DFT results

Formula & Symmetry & Case & Method & Remark & Result \\
\hline
Nb$_2$B$_3$ & Cmcm & - & PET-OMat-S (machine-learned potential) & - & energy of formation -0.7 eV per atom \\
HfZrCSi & Pm & - & mBEEF & doubtful: it includes the strain energy of another functional's geometry & energy of formation -0.8 eV per atom \\
NbVCr$_4$ & Pmma & (2,2) superlattice & GGA-PBEsol & - & volume 13 Å³ per atom \\
CdHgOTe & P$\bar{4}$ & (2,2) superlattice & GGA-PBEsol & - & reflectance at 589 nm 34.07 %; refractive index at 589 nm 3.067; extinction coefficient at 589 nm 1.438; refractive index at 193 nm 1.531; extinction coefficient at 193 nm 1.913 \\
TiSnS$_4$ & C2/m & - & HSE06+D3(BJ) & - & calculated band gap 0.5 eV \\
La$_2$MnRh$_2$ & Immm & - & BEEF-vdW & doubtful: it includes the strain energy of another functional's geometry & energy of formation -0.5 eV per atom \\
NiPdSi & P4/nmm & - & r²SCAN & - & volume 13 Å³ per atom \\
Ni2Pd2GeSi & P4/mmm & 2 + 2 superlattice & mTASK & - & density of states within about 0.4 eV of the Fermi level 0.430 states/eV per atom \\
V$_2$RuPt & Pmmm & (1,1) superlattice & LDA & - & energy of formation -0.3 eV per atom \\
TaCoMo & P$\bar{4}$m2 & (2,2) superlattice & HSE & - & calculated band gap 0.0 eV \\
Pt$_2$AgIn & P4/mmm & - & MACE-MPA-0 (machine-learned potential) & - & volume 17 Å³ per atom \\
Au$_2$NiGa & I4/mmm & - & r²SCAN & - & density of states within about 0.4 eV of the Fermi level 0.479 states/eV per atom \\
Y$_2$Co$_3$RuSi$_2$Ge$_2$ & Pmm2 & (1,1) superlattice & MGGAC & doubtful & net moment 0.1 μB per atom \\
NbSeSH & R3m & (1,1) superlattice & r2SCAN+D3(BJ) & - & hole mass (harmonic mean over directions) 0.877 m_e; shear modulus (Hill average) 38.01 GPa; Young's modulus (Hill average) 93.53 GPa; elastic constant C11 224.3 GPa; elastic constant C12 65.84 GPa; elastic constant C13 10.43 GPa \\
CdHgSe2 & R-3m & - & SCAN+rVV10 & - & volume 23 Å³ per atom \\
Cs2PtH2 & I4/mmm & - & GGA-PBEsol & - & energy of formation -0.3 eV per atom \\